Computed values

At the r2SCAN+rVV10 level, Mg5Se3S2 (Cmc21) shows a magnetic moment per atom of 0.00 μB/atom.
According to r2SCAN+rVV10, BeSb2 (P42/ncm) has a magnetic moment per atom of 0.00 μB/atom.